monoclinic HfO$_{2}$, C$_{\mathrm{O}}$-Sn$_{\mathrm{Hf}}$ associate, defect charge +2, O site with CN = 3, host d(O–Hf) = 2.04–2.14 Å / r²SCAN / Bader charge of O (one atom 2.0 Å from the defect's centre) -1.24 e / Bader charge of O (one atom 2.2 Å from the defect's centre) -1.27 e / Bader charge of O (one atom 2.4 Å from the defect's centre) -1.34 e / Bader charge of O (one atom 2.5 Å from the defect's centre, the lower in value of 2 sorts there) -1.33 e / Bader charge of O (one atom 2.5 Å from the defect's centre, the higher in value of 2 sorts there) -1.24 e / Bader charge of Hf (one atom 2.8 Å from the defect's centre) 2.58 e